Simulation summary

| Crystal | Symmetry | Case | Theory | Centre-to-centre vertical distance between the film's highest and lowest atoms other than hydrogen [Å] | d_min (non-H atoms only) [Å] |
|---|---|---|---|---|---|
| zinc-blende SiGe | F-43m | (110) surface, 9.9 Å film, hydrogen-capped | GGA-PBE | 7.846 | 2.403 |